Calculated properties

| crystal | symmetry | case | theory | formation energy [eV] |
|---|---|---|---|---|
| NiAsP | Cc | neutral Ni vacancy, Ni-rich | DFT-r2SCAN | 2.5 |
| InAgSe2 | #166 | neutral V_In center, In-rich growth conditions | r²SCAN+rVV10 | 2.8 |
| FeNiPt2 | P4/mmm | neutral Fe vacancy, Fe-rich | DFT-r2SCAN | 1.4 |
| VLi3O4 | #121 | neutral Va_O center, O-rich growth conditions | r²SCAN+rVV10 | 5.8 |